Calculated properties

Task: estimate the DD-PBE0 on HSE06 geometries result for Re on Si's site in 4H-SiC (P63mc) (4H polytype, charge +1, spin 1, on the quasi-cubic site of Si, about C3v symmetry).
Answer: total spin population on the C atoms 0.30 electrons, total spin population on the Re atoms 1.38 electrons and total spin population on the Si atoms 0.32 electrons

Q: What does one-shot HSE06 on r2SCAN+rVV10 orbitals and geometries give for an isolated slab with 6 metal-atom layers built from bulk ferroelectric Pca21 ZrO2 in the (111) orientation (P ∥ c, 1 × (OH⁻ at +P, H⁺ at −P), 1 Sr_Zr + 1 V_O per 46 Å² cell, dopants in the −P surface cation layer) (remark: not checked against measurements; includes a lasting rearrangement of the host)?
A: The E_sol vs. SrO (rock salt, consumed) and ZrO2 (monoclinic, released) is -1.347 eV per Sr.

Task: estimate the r2SCAN+rVV10 result for the reaction O-H* + Nb(OEt)5 → O-Nb(OEt)4* + EtOH (first ligand exchange) on hydroxylated α-Al2O3(0001) (15.3 bridging OH nm⁻²) (1.37 nm² surface cell) (remark: this method missed its lab check on barriers).
Answer: activation energy E_a measured from the adsorbed state 0.58 eV, E(TS) − E(separated reactants) -1.45 eV and activation barrier for the reverse reaction, starting from the adsorbed products 0.54 eV

Task: estimate the HISS result for a Ga dangling bond with two As and one O back-bond near the Al2O3/cation-terminated In0.5Ga0.5As(001) interface (0.5 Å into the In0.5Ga0.5As from interface 1, the upper cation-terminated (001) face of In0.5Ga0.5As against Al2O3, total charge 0, reaction: among the atoms of Ga-H + HCl, a step that breaks Cl-H and forms In-Cl, Al-O and H-H) (remark: one path at one site in one model; the H2 is bound to the site; an end point may not be fully relaxed; the products have a lower arrangement; not checked against measurements).
Answer: FS energy vs. lone neutral passivated center and HCl(g) 0.25 eV

Task: estimate the r2SCAN+rVV10 result for the band of the umbrella of CH3 bonded to Si (2 modes per cell) at the reacting site after the step O-H* + SiMe3(OMe) → O-SiMe2(OMe)* + CH4 on amorphous SiO2 surface with 4.1 OH groups per nm² (1.5 nm² supercell) (remark: such values missed their lab check in r2SCAN+rVV10; one small patch, and a learned potential made the glass; the product may have lower forms).
Answer: harmonic vibrational frequency (intensity-weighted average) 1280 cm^-1 and harmonic frequency with H replaced by D 1021 cm^-1

Q: What does GGA-PBEsol give for ZnO(10-10)-supported Rh_6 (clean surface, wurtzite phase) (lowest total energy among the structures sampled, no cluster-surface reaction) (remark: the same calculation in r2SCAN+rVV10 missed its lab check; the intact adatom is only metastable; rests on an intact structure that is metastable against reacting with the surface)?
A: The binding energy per atom relative to isolated adatoms (positive = bound) is 1.88 eV and the energy cost of splitting off one atom as an isolated adatom is 2.44 eV.

Q: What does ωB97M-V//r2SCAN+rVV10 give for the reaction Ti* + F* + HI(g) → TiI* + HF(g) at a top Ti atom (originally bonded to 4 O and 2 F) on anatase TiO2(101) covered with 10.3 F per nm² (surface unit cell of 1.16 nm²) (remark: not checked against measurements)?
A: The ΔE of ligand uptake is 0.32 eV.

Q: What does r2SCAN+rVV10 give for He/1H-MoS2 (one He atom, pristine free-standing monolayer) (at the TS for diffusion through the layer)?
A: The pore widening, taken as the average in-plane shift of the nearest atoms away from the guest is 0.12 Å.

Task: estimate the r2SCAN+rVV10 result for the reaction Cl(g) + H* → HCl(g) (abstraction by a radical) at a surface C atom on H-capped 4H-SiC(000-1) (0.98 nm² surface cell) (remark: its k-points omit Γ, so the gap may be too wide).
Answer: E_HOMO − E_vac of the slab before the reaction step -4.17 eV, E_LUMO − E_vac of the slab before reaction -0.93 eV, slab HOMO energy vs. vacuum after reaction (any gas-phase product removed) -4.28 eV and slab LUMO energy relative to vacuum after the reaction step (any gaseous product removed) -2.99 eV

Q: What does ωB97M-V/SMD//B3LYP-D4 give for the aqueous GeH(SiH3)2-OH + HCl reaction (Ge–O cleavage, SiGe cluster model) (with 3 extra water molecules treated explicitly, 1 mol L⁻¹ preassembled etchant, via an associative pathway) (remark: this method missed its lab check; no saddle was found, so a constrained structure stands in for it)?
A: The second-step (Ge–O bond scission) transition-state electronic energy relative to the reactants at infinite separation is -56.2 kJ/mol.

Q: What does HSE06 on r2SCAN geometries give for an O atom (bonded to 2 In and 2 Zn; 3.07 Å from the defect) at an O vacancy with one H 3.6 Å away (charge -1; as H on metal; the missing O was bonded to 3 In and 1 Zn; the metals nearest to the vacant site are In at 1.7 Å, In at 2.0 Å, In at 2.3 Å, In at 3.5 Å and In at 3.9 Å) in a-InGaZnO (In:Ga:Zn = 10:1:1) (remark: such values missed their lab check; a learned potential made the glass; it may ionize in a larger cell; metals trap two of the electrons, and in HSE06 such forms are almost never as stable as charge +1)?
A: The C_Q(¹⁷O) is 1.18 MHz.

Task: estimate the DD-PBE0 result for oxygen interstitial (O_i) in low-density amorphous InGaZnO4, density 4.75 g/cc (averaged over sites) (remark: a learned potential made the glass; not checked against measurements; a lower hop is often missed).
Answer: lowest single-hop barrier (charge -2, the spare oxide ion moves on) 0.75 eV

Task: estimate the HSE06 on r2SCAN+rVV10 geometries result for layered hexagonal AlN doped with 8.33 cat% Sb, held flat (zero stress, one Al44Sb4N48 special quasirandom structure (SQS)) (remark: not checked against measurements).
Answer: valence band edge relative to the wurtzite VBM, with levels aligned at the anions 0.63 eV and CBM offset from the wurtzite phase with alignment at the anions 0.04 eV

Q: What does r²SCAN give for a Zn atom (bonded to 4 O; 3.48 Å from the defect) at interstitial H (charge +1; as a hydroxyl; nearest metals Zn at 2.4 Å, Ga at 2.4 Å, Zn at 2.6 Å, In at 2.7 Å and Ga at 3.3 Å) in a-InGaZnO (In:Ga:Zn = 1:1:4) (remark: such values missed their lab check; a learned potential made the glass; includes a lasting rearrangement of the glass)?
A: The zinc-67 quadrupolar coupling C_Q is 20.9 MHz and the EFG asymmetry parameter η is 0.49.

Task: estimate the PBEsol ΔSCF on r2SCAN+rVV10 geometries result for an F atom (bonded to 3 Mo of the surface; one of 2 alike) of reacted ClF3 (split into Cl (on Mo) and 3 × F (on Mo)) on Mo(110), with half a layer of O in threefold hollows (2×1) (coverage 0.89 per nm²) (remark: not checked against measurements; other products may be lower).
Answer: ΔE_B(F 1s) + Φ(adsorbate-free surface), relative to the average over 3 F bonded to Cl in gaseous ClF3 -3.40 eV

Q: What does LAK on r2SCAN geometries give for an In atom (with a share of the trapped electrons; neighbours O at 2.12, 2.14, 2.16 and 2.42 Å; nearest metal Ga at 2.80 Å; 2.63 Å from the defect) at interstitial H (charge -1; as a hydroxyl; nearest metals Zn at 2.4 Å, Zn at 2.5 Å, In at 2.6 Å, Ga at 2.9 Å and Ga at 3.3 Å) in amorphous In-Ga-Zn oxide (In:Ga:Zn = 2:3:1) (remark: such values missed their lab check, which had only other elements; a learned potential made the glass; metals trap two of the electrons, and in HSE06 such forms are almost never as stable as charge +1; includes a lasting rearrangement of the glass)?
A: The C_Q(¹¹⁵In) is -163 MHz and the EFG asymmetry parameter η is 0.23.

Q: What does HSE06 + transition-state theory with r2SCAN prefactors give for interstitial H in amorphous In-Mg oxide (In:Mg = 5:1) (145-atom sample no. 2) (remark: a learned potential made the glass; the activation energy is too high, to judge by measurements on In-Ga-Zn oxides)?
A: The Arrhenius E_a of defect diffusivity D, charge +1, 100–400 °C is 1.48 eV and the log10 of the diffusion pre-exponential factor D_0 in cm²/s, charge state +1, 100 to 400 °C is -0.9.

Q: What does HSE give for the Sc_Al-Ge_Al complex in w-aluminum nitride (charge 0, spin 1/2, about C1 symmetry, nucleus: N with 3 Al at 1.88 to 1.91 Å and 1 Ge at 1.93 Å, 1.93 Å from the atom with the most spin) (remark: this charge is never the stable one)?
A: The principal component of A(¹⁴N) with the smallest absolute value is 40.2 MHz, the ¹⁴N principal hyperfine coupling constant (middle by magnitude) is 40.4 MHz, the largest-magnitude principal value of the ¹⁴N hyperfine tensor is 50.7 MHz and the core contribution to A_iso(¹⁴N) is -2.65 MHz.

Q: What does r2SCAN ΔSCF give for a Zn atom (neighbours O at 1.97, 2.00 and 2.06 Å; H at 1.58 Å; nearest metal Zn at 2.78 Å; 1.58 Å from the defect) at an O vacancy holding one H (charge +1; as H on metal; the missing O was bonded to 1 Ga and 2 Zn; nearest metals Zn at 1.6 Å, Zn at 1.9 Å, Ga at 2.8 Å, Ga at 3.2 Å and Ga at 3.4 Å) in amorphous Ga-Zn oxide (Ga:Zn = 1:1) (remark: not checked against measurements; a learned potential made the glass; includes a lasting rearrangement of the glass; without the cell's charged background, about 0.2 eV higher per unit of positive charge)?
A: The XPS chemical shift ΔE_b of the Zn 2p level relative to its mean in the defect-free film is 0.39 eV.

Q: What does ωB97M-V//ωB97X-D3(BJ) (ωB97X-V for some structures) give for the ligand-exchange pathway from Co(CH2CHCH2)(CO)3 + AlH(CH3)2 to CoH(CO)3 + Al(CH2CHCH2)(CH3)2 in the gas phase (remark: not checked against measurements; the saddle lies below the separated products)?
A: The enthalpy of the singlet transition state relative to the separated reactants at 298 K is 45.5 kJ/mol.

Task: estimate the rev-vdW-DF2//r2SCAN+rVV10 result for the etch step Cl2(g) → Cl (held as an anion, near the surface but with no covalent bond to it) + Cl (on the site's own Si and its neighbour Si), with the surface's Si-Si (the named bond) parted (the first reaction of Cl2 near the Si-Si dimer bond of (*Si)2(*SiCl)SiCl; biaxially strained by -2%) on Si(100)-2×1 with the dangling bond of every dimer atom saturated by one Cl (1.14 nm² supercell) (remark: not checked against measurements).
Answer: pre-reaction adsorption energy (negative = favorable) -0.18 eV and ΔE (separated reactants → product) -0.06 eV

Task: estimate the LAK on r2SCAN geometries result for a Ga atom (bonded to 5 O at 1.90 to 1.98 Å) in amorphous oxide of In and Ga in the atomic ratio 1:5 (pristine, quenched model 7) (remark: such values missed their lab check; a learned potential made the glass).
Answer: NQCC C_Q for Ga-71 14.0 MHz

Task: estimate the r2SCAN on HSE06 geometries result for C on O's site next to Ti on Hf's site in monoclinic HfO2 (P21/c) (charge +1, spin 1/2, on the O site with 3 Hf at a mean 2.08 Å, about C1 symmetry, nucleus: Hf with 6 O at 2.04 to 2.24 Å and 1 C at 2.36 Å, 2.36 Å from the atom with the most spin) (remark: this charge is never the stable one).
Answer: Voronoi spin population of the atom 0.009 electrons

Task: estimate the r²SCAN result for monoclinic zirconia (No. 14) (baddeleyite lattice, a < b < c, β = 99°, stretched along [001], other σ_ij = 0).
Answer: length of the most stretched Zr–O bond at 0% tensile strain 2.259 Å, length of the most stretched Zr–O bond at 1% tensile strain 2.273 Å, length of the most stretched Zr–O bond at 2.5% tensile strain 2.295 Å, length of the most stretched Zr–O bond at 3.8% tensile strain 2.319 Å, length of the most stretched Zr–O bond at 5% tensile strain 2.349 Å and length of the most stretched Zr–O bond at 6.2% tensile strain 2.387 Å

Task: estimate the r2SCAN+rVV10 result for a C atom (in C4H10GaO; bonded to 3 H and C; one of 2 alike) of the adsorbed product of the step O-GaEt2* + N2O → O-GaEt(OEt)* + N2 (earlier: GaEt3 binds at O-H and loses Et as C2H6) on hydroxylated β-Ga2O3(010) (5.8 terminal OH/nm², 5.8 bridging OH/nm²) (surface concentration Γ = 0.73 nm⁻²) (remark: the product may have lower forms).
Answer: C-H bond length (min) 1.09 Å, longest C-H bond distance 1.10 Å, internuclear distance of the carbon-carbon bond 1.51 Å and Δz above the uppermost heavy atom of the adsorbate-free surface 1.7 Å

Task: estimate the r2SCAN + harmonic transition-state theory result for an As dangling bond (back-bonded to two Ga) near the Al2O3/As-terminated GaAs(001) interface (0.7 Å into the GaAs from interface 1, the upper As-terminated (001) face of GaAs against Al2O3, total charge +1, reaction: As-H → bare As + H in a nearby bond) (remark: one path at one site in one model; a route with other bond changes is lower; the bonds that change differ from those named; only H's modes are counted; no tunnelling; not checked against measurements).
Answer: factor by which the forward reaction is faster with hydrogen than with deuterium at 125 °C 2.7, factor by which the forward reaction is faster with hydrogen than with deuterium at 400 °C 1.9, k_H/k_D for the reverse reaction at 125 °C 2.5 and k_H/k_D for the reverse reaction at 400 °C 1.8

Q: What does ωB97X-D3(BJ) give for the reactant complex of the gas-phase insertion TaH3Cp2 + SiCl2 → TaH2(SiHCl2)Cp2 (spin singlet)?
A: The length of the Ta–H bond that is cleaved in the reaction is 1.83 Å, the Mayer bond index of the Ta-H bond that the reaction cleaves is 0.51, the tantalum–silicon distance for the bond that the reaction forms is 3.44 Å, the MBO of the Ta–Si bond that forms in the reaction is 0.23, the silicon–hydrogen distance for the bond that the reaction forms is 1.68 Å and the MBO of the Si–H bond that forms in the reaction is 0.42.

Task: estimate the HSE06 (relaxed in HSE06) result for H_i in a-In-Si-O (In:Si = 5:1) (155-atom cell, configuration 4) (remark: a learned potential made the glass; not checked against measurements; the RPA puts such levels lower in energy).
Answer: level depth E_C − ε(+1/-1) with each charge at its own most stable site (charge -1 limited to the hydride form) -1.02 eV and energy of the conduction band minimum relative to the (+1/-1) transition level, between each charge state's most favourable site -0.61 eV

Task: estimate the r2SCAN on HSE06 geometries result for Zr_Mg in B1 magnesium oxide (0 charge state, total spin 1, point group close to D_4h).
Answer: total spin population on the Mg atoms 0.17 electrons, total spin population on the O atoms 0.53 electrons and total spin population on the Zr atoms 1.31 electrons

Q: What does rev-vdW-DF2 give for TaCl5(ads) → TaCl4(ads) + Cl(ads) on Al3Ta(110) (Al termination, H precoverage 17.2 nm⁻²) (1.4 nm² surface supercell) (remark: this method missed its lab check on clean surfaces' barriers; the surface itself rearranges; it may split as it lands; the search may have missed a lower arrangement of the layer; may include a further rebuilding of the surface)?
A: The forward activation barrier from the adsorbed reactant is 0.09 eV.

Task: estimate the HISS result for a Ga dangling bond (backed by three N) with Si in place of the Ga near the interface of Si3N4 on the polar faces of Al0.25Ga0.75N (0.6 Å into the Al0.25Ga0.75N from interface 1, the metal face, (0001), of Al0.25Ga0.75N against Si3N4) (remark: one site in one model; shallow levels aren't counted; the defect moves or rebonds away from this site).
Answer: thermodynamically stable charge state for E_F at the Al0.25Ga0.75N valence band maximum 2 e and stable charge state at the CBM of Al0.25Ga0.75N 0.00 e

Q: What does HSE give for an adatom of Pt on free-standing monolayer 1T-SnSe2 (remark: such sites, shapes and spins missed their lab check)?
A: The M_tot (spin only, q = +2) is 0.0 μB, the Pt–Se bond length to the nearest neighbor (q = +2) is 2.43 Å, the z(Pt) − z(outer atomic plane), charge state q = +2 is 0.18 Å, the net Bader charge of Pt in the +2 charge state is -0.08 e, the M_tot (spin only, q = +1) is 1 μB and the Pt–Se bond length to the nearest neighbor (q = +1) is 2.40 Å.